Within r2SCAN+rVV10 with HSE06 band edges, Re substituting for W in 2H-WSe2 is found to have a ZPL position for hole capture by a center of charge 0 of 1.08 eV, a structural relaxation energy after a defect of charge 0 captures a hole of 0.23 eV, a mean phonon energy ħω for hole capture at q = 0 of 16 meV, a Huang–Rhys factor S (lower bound, hole capture, q = 0) of 14.1, a classical activation energy for non-radiative capture of a hole by the defect with charge 0 of 0.81 eV and a luminescence band width at room temperature for capture of a hole by the defect with charge 0 of 0.26 eV.

Within r2SCAN with HSE06 band edges, a Mo interstitial defect in o-HfO2 (space group No. 29) (remark: a lower state may be missing) is found to have a ZPL position for hole capture by a center of charge +1 of 3.30 eV, a structural relaxation energy after a defect of charge +1 captures a hole of 0.88 eV, a mean phonon energy ħω for hole capture at q = +1 of 59 meV, a classical activation energy for non-radiative capture of a hole by the defect with charge +1 of 1.67 eV and a luminescence band width at room temperature for capture of a hole by the defect with charge +1 of 0.59 eV.

A Pd interstitial defect in C (space group No. 227) was studied in r2SCAN with HSE06 band edges (remark: a lower state may be missing; not converged with the cell's size), where its ZPL position for hole capture by a center of charge -1 equals 3.30 eV, its structural relaxation energy after a defect of charge -1 captures a hole equals 0.22 eV, its mean phonon energy ħω for hole capture at q = -1 equals 100 meV, its Huang–Rhys factor S (lower bound, hole capture, q = -1) equals 2.2, its classical activation energy for non-radiative capture of a hole by the defect with charge -1 equals 11.02 eV and its luminescence band width at room temperature for capture of a hole by the defect with charge -1 equals 0.35 eV.

Within r2SCAN with HSE06 band edges + a polaron self-interaction correction, In substituting for Zr in ordered Hf0.5Zr0.5O2 (space group No. 65) (remark: this method missed its lab check on levels) is found to have an E_ZPL (electron capture, initial charge 0) of 4.67 eV, a relaxation energy E_rel (electron capture, initial charge 0) of 1.27 eV, a ⟨ħω⟩ (e⁻ capture, initial q = 0) of 48 meV, a Huang–Rhys factor (lower bound) for electron capture in the 0 charge state of 26.3, a classical barrier for nonradiative electron capture in the 0 charge state of 2.27 eV and a luminescence band width at room temperature for capture of an electron by the defect with charge 0 of 0.68 eV.

Within DFT-HSE06, Cr substituting for C in 4H-SiC (space group No. 186) (on the 2a site with 4 Si neighbours at a mean 1.89 Å) (remark: this method missed its lab check on levels) is found to have a ZPL position for hole capture by a center of charge 0 of 2.18 eV, a structural relaxation energy after a defect of charge 0 captures a hole of 0.49 eV, a mean phonon energy ħω for hole capture at q = 0 of 63 meV, a Huang–Rhys factor S (lower bound, hole capture, q = 0) of 7.7, a classical activation energy for non-radiative capture of a hole by the defect with charge 0 of 1.46 eV and an emission maximum assuming radiative hole capture by a center of charge 0 of 1.69 eV.

Vanadium substituting for Y in cubic Y2O3 (space group No. 206) (on the 24d site with 6 O neighbours at a mean 2.28 Å) was studied in DFT-HSE06 (remark: this method missed its lab check on levels), where its E_ZPL (electron capture, initial charge +1) equals 3.00 eV, its relaxation energy E_rel (electron capture, initial charge +1) equals 1.39 eV, its ⟨ħω⟩ (e⁻ capture, initial q = +1) equals 71 meV, its Huang–Rhys factor (lower bound) for electron capture in the +1 charge state equals 19.6, its classical barrier for nonradiative electron capture in the +1 charge state equals 0.47 eV and its luminescence band maximum for radiative capture of an electron by the defect with charge +1 equals 1.61 eV.

Within DFT-HSE06, a P interstitial defect in 2H-MoSe2 (space group No. 194) (remark: a lower state may be missing; this method missed its lab check on levels) is found to have an E_ZPL (electron capture, initial charge 0) of 1.05 eV, a relaxation energy E_rel (electron capture, initial charge 0) of 0.09 eV, a ⟨ħω⟩ (e⁻ capture, initial q = 0) of 30 meV, a Huang–Rhys factor (lower bound) for electron capture in the 0 charge state of 3.0, a classical barrier for nonradiative electron capture in the 0 charge state of 2.49 eV and a luminescence band maximum for radiative capture of an electron by the defect with charge 0 of 0.96 eV.

Ce substituting for Si in α-Si3N4 (on the 6c site with 4 N neighbours at a mean 1.74 Å) was studied in DD-RSH-CAM (remark: not checked against measurements), where its ZPL position for hole capture by a center of charge -1 equals 3.86 eV, its structural relaxation energy after a defect of charge -1 captures a hole equals 2.00 eV, its emission maximum assuming radiative hole capture by a center of charge -1 equals 1.86 eV and its luminescence band width at room temperature for capture of a hole by the defect with charge -1 equals 0.86 eV.